DFT results

Within r2SCAN meta-GGA, ScAgAuGa (F-43m, cubic) is found to have a number of electrons in occupied 4s states per Ga atom of 1.3, a gallium 4s band centre (filled states only, Fermi level at zero) of -6.81 eV, a number of electrons in occupied 4p states per Ga atom of 2.8 and a gallium 4p band centre (filled states only, Fermi level at zero) of -3.20 eV.

AlB2-type CrB2 (P6/mmm) was studied in r2SCAN meta-GGA, where its number of electrons in occupied 3d states per Cr atom equals 5.0, its chromium 3d band centre (filled states only, Fermi level at zero) equals -3.00 eV, its number of electrons in occupied 2p states per B atom equals 2.6 and its boron 2p band centre (filled states only, Fermi level at zero) equals -6.06 eV.

Within r2SCAN meta-GGA, Ag₂OF₂ (C2/m, monoclinic) is found to have a number of electrons in occupied 4d states per Ag atom of 9.8, a barycentre of the filled part of the Ag 4d band referenced to the valence band edge Ev of -1.84 eV, a number of electrons in occupied 2p states per O atom of 3.9, a barycentre of the filled part of the O 2p band referenced to the valence band edge Ev of -6.27 eV, a number of electrons in occupied 2p states per F atom of 5.7 and a barycentre of the filled part of the F 2p band referenced to the valence band edge Ev of -3.97 eV.

La₂AgInTe₅ (Cmc2₁, orthorhombic) was studied in r2SCAN+rVV10, where its number of electrons in occupied 4d states per Ag atom equals 9.9, its barycentre of the filled part of the Ag 4d band referenced to the valence band edge Ev equals -3.91 eV, its number of electrons in occupied 5d states per La atom equals 1.9, its number of electrons in occupied 4f states per La atom equals 0.2, its barycentre of the filled part of the La 4f band referenced to the valence band edge Ev equals -1.47 eV and its number of electrons in occupied 5s states per In atom equals 1.1.

Within r2SCAN meta-GGA, Rb₂BiSbO₄ (C2, monoclinic) is found to have a number of electrons in occupied 4p states per Rb atom of 6.0, a barycentre of the filled part of the Rb 4p band referenced to the valence band edge Ev of -10.17 eV, a number of electrons in occupied 6s states per Bi atom of 1.6, a barycentre of the filled part of the Bi 6s band referenced to the valence band edge Ev of -8.87 eV, a number of electrons in occupied 6p states per Bi atom of 1.6 and a barycentre of the filled part of the Bi 6p band referenced to the valence band edge Ev of -3.29 eV.

K₅AmO₅ (C2/m, monoclinic) was studied in r2SCAN meta-GGA, where its number of electrons in occupied 3p states per K atom equals 5.9, its barycentre of the filled part of the K 3p band referenced to the valence band edge Ev equals -13.43 eV, its number of electrons in occupied 6d states per Am atom equals 1.5, its barycentre of the filled part of the Am 6d band referenced to the valence band edge Ev equals -2.60 eV, its number of electrons in occupied 5f states per Am atom equals 5.8 and its barycentre of the filled part of the Am 5f band referenced to the valence band edge Ev equals -1.34 eV.

Tl₃Zn₂PdF₉ (P-3m1, trigonal) was studied in r2SCAN meta-GGA, where its number of electrons in occupied 4d states per Pd atom equals 8.3, its barycentre of the filled part of the Pd 4d band referenced to the valence band edge Ev equals -1.78 eV, its number of electrons in occupied 2p states per F atom equals 5.7 and its barycentre of the filled part of the F 2p band referenced to the valence band edge Ev equals -3.54 eV.

Within r2SCAN meta-GGA, CuCoTe₄ (C2/m, monoclinic) is found to have a number of electrons in occupied 3d states per Cu atom of 9.7, a copper 3d band centre (filled states only, Fermi level at zero) of -3.27 eV, a number of electrons in occupied 3d states per Co atom of 8.0, a cobalt 3d band centre (filled states only, Fermi level at zero) of -1.77 eV, a number of electrons in occupied 5s states per Te atom of 1.9 and a tellurium 5s band centre (filled states only, Fermi level at zero) of -11.65 eV.

Within r2SCAN meta-GGA, Sc₃FeAl₃Ge₂ (P-62m, hexagonal) is found to have a number of electrons in occupied 3d states per Sc atom of 1.9, a scandium 3d band centre (filled states only, Fermi level at zero) of -2.10 eV, a number of electrons in occupied 3d states per Fe atom of 7.0, an iron 3d band centre (filled states only, Fermi level at zero) of -1.67 eV, a number of electrons in occupied 3p states per Al atom of 2.3 and an aluminum 3p band centre (filled states only, Fermi level at zero) of -3.56 eV.

Within r2SCAN meta-GGA, K₂TlNpO₅ (Immm, orthorhombic) is found to have a number of electrons in occupied 3p states per K atom of 6.0, a barycentre of the filled part of the K 3p band referenced to the valence band edge Ev of -12.27 eV, a number of electrons in occupied 6s states per Tl atom of 1.8, a barycentre of the filled part of the Tl 6s band referenced to the valence band edge Ev of -3.60 eV, a number of electrons in occupied 6p states per Tl atom of 0.4 and a barycentre of the filled part of the Tl 6p band referenced to the valence band edge Ev of -2.57 eV.

Within r2SCAN meta-GGA, Li₂CdGeS₄ (Pmn2₁, orthorhombic) is found to have a number of electrons in occupied 4d states per Cd atom of 10, a barycentre of the filled part of the Cd 4d band referenced to the valence band edge Ev of -7.29 eV, a number of electrons in occupied 4s states per Ge atom of 1.2, a barycentre of the filled part of the Ge 4s band referenced to the valence band edge Ev of -9.56 eV, a number of electrons in occupied 4p states per Ge atom of 2.2 and a number of electrons in occupied 3p states per S atom of 4.9.

Within r2SCAN meta-GGA, Sc₂Pt₂Ag (P4/mbm, tetragonal) is found to have a number of electrons in occupied 3d states per Sc atom of 1.8, a scandium 3d band centre (filled states only, Fermi level at zero) of -2.86 eV, a number of electrons in occupied 5d states per Pt atom of 9.1, a platinum 5d band centre (filled states only, Fermi level at zero) of -3.66 eV, a number of electrons in occupied 4d states per Ag atom of 9.8 and a silver 4d band centre (filled states only, Fermi level at zero) of -4.82 eV.

Y₂Ta₃Ge₄ (P2₁/c, monoclinic) was studied in r2SCAN meta-GGA, where its number of electrons in occupied 4p states per Ge atom equals 2.9 and its germanium 4p band centre (filled states only, Fermi level at zero) equals -3.27 eV.

TaPd5As (P4/mmm) was studied in r2SCAN meta-GGA, where its number of electrons in occupied 5d states per Ta atom equals 3.6, its tantalum 5d band centre (filled states only, Fermi level at zero) equals -3.89 eV, its number of electrons in occupied 4d states per Pd atom equals 9.2, its palladium 4d band centre (filled states only, Fermi level at zero) equals -4.01 eV, its number of electrons in occupied 4s states per As atom equals 1.6 and its arsenic 4s band centre (filled states only, Fermi level at zero) equals -12.18 eV.

Within r2SCAN meta-GGA, BaRhZn₂ (R3m, rhombohedral) is found to have a number of electrons in occupied 5p states per Ba atom of 6.0, a barium 5p band centre (filled states only, Fermi level at zero) of -13.95 eV, a number of electrons in occupied 4d states per Rh atom of 9.0, a rhodium 4d band centre (filled states only, Fermi level at zero) of -1.95 eV, a number of electrons in occupied 3d states per Zn atom of 10 and a zinc 3d band centre (filled states only, Fermi level at zero) of -7.33 eV.

Ba₆PdAgAu₂ (R3, rhombohedral) was studied in r2SCAN meta-GGA, where its number of electrons in occupied 5p states per Ba atom equals 6.0, its barium 5p band centre (filled states only, Fermi level at zero) equals -14.45 eV, its number of electrons in occupied 4d states per Pd atom equals 9.7, its palladium 4d band centre (filled states only, Fermi level at zero) equals -2.88 eV, its number of electrons in occupied 4d states per Ag atom equals 9.9 and its silver 4d band centre (filled states only, Fermi level at zero) equals -5.06 eV.

Within r2SCAN meta-GGA, Ag2TaNbO6 (P4/mmm) is found to have a number of electrons in occupied 2p states per O atom of 4.9 and a barycentre of the filled part of the O 2p band referenced to the valence band edge Ev of -2.78 eV.

LaZn₉In₂ (R-3m, rhombohedral) was studied in r2SCAN meta-GGA, where its number of electrons in occupied 5s states per In atom equals 1.5, its indium 5s band centre (filled states only, Fermi level at zero) equals -5.40 eV, its number of electrons in occupied 5p states per In atom equals 2.8 and its indium 5p band centre (filled states only, Fermi level at zero) equals -3.66 eV.

InS (Immm, orthorhombic) was studied in r2SCAN+rVV10, where its number of electrons in occupied 5s states per In atom equals 1.1, its barycentre of the filled part of the In 5s band referenced to the valence band edge Ev equals -4.92 eV, its number of electrons in occupied 5p states per In atom equals 1.6, its number of electrons in occupied 3p states per S atom equals 4.6 and its barycentre of the filled part of the S 3p band referenced to the valence band edge Ev equals -2.35 eV.

Ti₄Nb₃Al₉ (P4/mmm, tetragonal) was studied in r2SCAN meta-GGA, where its number of electrons in occupied 3d states per Ti atom equals 3.0, its titanium 3d band centre (filled states only, Fermi level at zero) equals -1.63 eV, its number of electrons in occupied 4d states per Nb atom equals 4.5, its niobium 4d band centre (filled states only, Fermi level at zero) equals -2.07 eV, its number of electrons in occupied 3p states per Al atom equals 2.2 and its aluminum 3p band centre (filled states only, Fermi level at zero) equals -3.41 eV.

Within r2SCAN meta-GGA, ScNi4Al8 (I4/mmm) is found to have a number of electrons in occupied 3d states per Sc atom of 2.0, a scandium 3d band centre (filled states only, Fermi level at zero) of -2.16 eV, a number of electrons in occupied 3d states per Ni atom of 8.9, a nickel 3d band centre (filled states only, Fermi level at zero) of -2.49 eV, a number of electrons in occupied 3p states per Al atom of 2.3 and an aluminum 3p band centre (filled states only, Fermi level at zero) of -4.20 eV.

Within r2SCAN meta-GGA, K₂CeSi₃O₉ (P6₃/m, hexagonal) is found to have a number of electrons in occupied 3p states per Si atom of 0.9, a barycentre of the filled part of the Si 3p band referenced to the valence band edge Ev of -3.88 eV, a number of electrons in occupied 2p states per O atom of 5.1 and a barycentre of the filled part of the O 2p band referenced to the valence band edge Ev of -2.10 eV.

Within r2SCAN meta-GGA, Ca₂HgF₆ (Immm, orthorhombic) is found to have a number of electrons in occupied 5d states per Hg atom of 9.9, a barycentre of the filled part of the Hg 5d band referenced to the valence band edge Ev of -3.27 eV, a number of electrons in occupied 2p states per F atom of 5.8 and a barycentre of the filled part of the F 2p band referenced to the valence band edge Ev of -1.90 eV.

Within r2SCAN meta-GGA, Ca₃NpPu₂N₆ (C2/m, monoclinic) is found to have a number of electrons in occupied 6d states per Np atom of 1.8, a neptunium 6d band centre (filled states only, Fermi level at zero) of -3.46 eV, a number of electrons in occupied 5f states per Np atom of 3.7, a neptunium 5f band centre (filled states only, Fermi level at zero) of -1.55 eV, a number of electrons in occupied 6d states per Pu atom of 1.7 and a plutonium 6d band centre (filled states only, Fermi level at zero) of -3.28 eV.